Ba3CaN2O (space group P4/mmm) | MACE-MPA-0 (machine-learned potential) | formation energy per atom -1.0 eV per atom
WReSe2Te2 (space group P3m1) | r²SCAN+D3(BJ) | D(E) averaged from about 0.2 eV below to about 0.2 eV above EF 0.593 states/eV per atom
ZrWN2 (space group R-3m) | revPBE | formation energy per atom -0.8 eV per atom
Ni (space group Fm-3m) | WC | net spin moment 0.6 μ_B/atom [measured: saturation moment per atom 0.606 μB (at absolute zero)]